Formula	Space group	Case	Method	Calculated band gap [eV]
rhombohedral MgCN$_{2}$	#166	uniaxially strained by -2.4% along [11$\bar{2}$0]	sX-LDA	4.5
Ta3Mn	Cmmm	-	AM05	0.0